Computed values

Formula & Space group & Method & Result \\
\hline
MnCo & P4/nmm & r²SCAN & bulk elastic modulus 132 GPa \\
Ge2SeS & P21/c & rev-vdW-DF2 & heat of formation -0.28 eV/atom \\